DFT results

| Compound | Symmetry | System | Method | Computed bandgap [eV] |
|---|---|---|---|---|
| AlBN₂ | P3m1 | biaxial ε∥ = +1.5%, (0001) plane | r2SCAN | 4.39 |